{"compound": "TiO2(101) (I41/amd) deposited on MgB9N(10-11)", "method": "r2SCAN+rVV10 with HSE06 band edges", "valence band step from the substrate to the film [eV]": -2.06, "conduction band step from the substrate to the film [eV]": -0.818}
{"compound": "BaNbO3(100)/YZn(100) stack, fit 3", "method": "r2SCAN+rVV10", "work of separation W_sep [J m-2]": 2.49, "closest atomic contact across the interface [angstrom]": 2.40, "work function of the film minus that of the substrate [eV]": -0.787}
{"compound": "TaSi2(10-10)/Ag2SiO3(010) stack", "method": "r2SCAN+rVV10", "closest atomic contact across the interface [angstrom]": 1.70, "interface dipole [eV]": -1.66}
{"compound": "Al0.8125Ga0.1875As0.25Sb0.75/In0.0625Al0.75Ga0.1875Sb on GaSb(001)", "method": "HSE06+SOC", "conduction band step from the first layer to the second layer [eV]": 0.144, "valence band step from the second layer to the first layer [eV]": -0.150, "calculated band gap E_g of the first layer [eV]": 1.32, "calculated band gap E_g of the second layer [eV]": 1.32}
{"compound": "LaMg3(110)/Ti2AlN(0001) stack, fit 2", "method": "r2SCAN+rVV10", "work of separation W_sep [J m-2]": 2.88, "closest atomic contact across the interface [angstrom]": 2.91, "work function of the film minus that of the substrate [eV]": -1.20}
{"compound": "Li2Te(111)/rhombohedral Al2O3(0001) stack", "method": "r2SCAN+rVV10", "work of separation W_sep [J m-2]": 1.80, "closest atomic contact across the interface [angstrom]": 2.02, "interface dipole [eV]": -0.347}
{"compound": "AlAs(110) deposited on Ba2MgWO6(110)", "method": "r2SCAN+rVV10 with HSE06 band edges", "valence band step from the substrate to the film [eV]": 2.89, "conduction band step from the substrate to the film [eV]": 0.578}
{"compound": "Co2B(110)/TiC(100) stack", "method": "r2SCAN+rVV10", "work of separation W_sep [J m-2]": 3.71, "closest atomic contact across the interface [angstrom]": 1.97, "work function of the film minus that of the substrate [eV]": 0.0609}
{"compound": "Re(0001)/Cr2O3(01-12) stack, fit 2", "method": "r2SCAN+rVV10", "closest atomic contact across the interface [angstrom]": 2.08, "interface dipole [eV]": 0.865}
{"compound": "Ir(100)/cubic TaN(100) stack", "method": "r2SCAN+rVV10", "work of separation W_sep [J m-2]": 5.01, "closest atomic contact across the interface [angstrom]": 2.37, "work function of the film minus that of the substrate [eV]": 2.68}
{"compound": "Mo0.25W0.75Se2 on SnSb2Te4", "method": "r2SCAN+rVV10 with HSE06 band edges", "remark": "this method failed a lab check: barrier for holes", "valence band step from the top layer to the bottom layer [eV]": 0.359}
{"compound": "Sb2S3(100)/SnO(001) stack", "method": "r2SCAN+rVV10", "work of separation W_sep [J m-2]": 0.246, "closest atomic contact across the interface [angstrom]": 3.67, "interface dipole [eV]": 0.196}
{"compound": "CaHBr(001) deposited on ZnSe(110)", "method": "r2SCAN+rVV10 with HSE06 band edges", "valence band step from the substrate to the film [eV]": -1.44, "conduction band step from the substrate to the film [eV]": 1.37}
{"compound": "hexagonal C(0001)/CdTe(110) stack", "method": "r2SCAN+rVV10", "closest atomic contact across the interface [angstrom]": 3.63, "interface dipole [eV]": -0.202}
{"compound": "Mo(111)/BaSi2O5(100) stack", "method": "r2SCAN+rVV10", "remark": "this method failed a lab check: work of separation", "work of separation W_sep [J m-2]": 0.884}
{"compound": "Al(111)/RbLaO2(0001) stack", "method": "r2SCAN+rVV10", "closest atomic contact across the interface [angstrom]": 3.83, "interface dipole [eV]": 2.35}